Simulation summary

Within DFT (PBEsol), SiCN2 (space group Pmn21) is found to have a direction-averaged hole mass m_h (harmonic mean) of 0.544 mₑ, a Hill-averaged shear modulus G_H of 140.0 GPa, a polycrystalline Young's modulus (Hill) of 341.6 GPa, a maximum phonon frequency at Γ (simulation cell) of 1159 1/cm, an energy of mixing ΔE_mix (reference states: CN and SiN, both in space group Pnnm) of 251.6 meV atom⁻¹ and a ν_VRH of 0.220.

Ag2Al2STe2Se (space group C2) was studied in TASK (remark: doubtful), where its direction-averaged hole mass m_h (harmonic mean) equals 0.473 mₑ.

Within TM, SrSiAs2 (space group I-42d) is found to have a direction-averaged hole mass m_h (harmonic mean) of 0.276 mₑ.

Within MS0, cubic K2MgZnF6 (space group Fm-3m, no. 225) (remark: doubtful) is found to have a direction-averaged hole mass m_h (harmonic mean) of 4.701 mₑ.

tetragonal CaSeO4 (space group I41/amd, no. 141) was studied in DFT (PBEsol) (remark: doubtful), where its direction-averaged hole mass m_h (harmonic mean) equals 3.383 mₑ.

Within DFT (PBEsol), tetragonal YGaOSe2 (space group P4/nmm, no. 129) is found to have a direction-averaged hole mass m_h (harmonic mean) of 0.416 mₑ.

tetragonal Sr3PtO4 (space group I4/mmm, no. 139) was studied in DFT (PBEsol) (remark: doubtful), where its direction-averaged hole mass m_h (harmonic mean) equals 2.026 mₑ.

Within DFT (r2SCAN), orthorhombic CsMgAgS2 (space group Cmme, no. 67) (remark: doubtful) is found to have a direction-averaged hole mass m_h (harmonic mean) of 0.811 mₑ.

monoclinic Hf2H4Se3S (space group Cm, no. 8) was studied in HSE06+D3(BJ) (remark: doubtful), where its direction-averaged hole mass m_h (harmonic mean) equals 0.300 mₑ.

Within rev-vdW-DF2, tetragonal Rb4GaBr5 (space group I4, no. 79) is found to have a direction-averaged hole mass m_h (harmonic mean) of 2.005 mₑ.

Within DFT (r2SCAN), rhombohedral As2Sb2S3Se3 (space group R3m, no. 160) is found to have a direction-averaged hole mass m_h (harmonic mean) of 0.572 mₑ.

CsK3AuCl3 (space group Pm-3m) was studied in DFT (r2SCAN) (remark: doubtful), where its direction-averaged hole mass m_h (harmonic mean) equals 5.800 mₑ.

rhombohedral Ga2Al5As7 (space group R3m, no. 160) was studied in DFT (r2SCAN), where its direction-averaged hole mass m_h (harmonic mean) equals 0.249 mₑ.

tetragonal CdZn2SeTe2 (space group I-4m2, no. 119) was studied in DFT (r2SCAN), where its direction-averaged hole mass m_h (harmonic mean) equals 0.231 mₑ.

Ag2CuPS4 (space group I-4) was studied in r2SCAN+D3(BJ), where its direction-averaged hole mass m_h (harmonic mean) equals 0.872 mₑ.

tetragonal MgCd4Se5 (space group I-4m2, no. 119) was studied in BEEF-vdW, where its direction-averaged hole mass m_h (harmonic mean) equals 0.248 mₑ, its Hill-averaged shear modulus G_H equals 14.49 GPa, its polycrystalline Young's modulus (Hill) equals 39.00 GPa, its elastic constant C11 equals 66.26 GPa and its elastic constant C12 equals 24.35 GPa.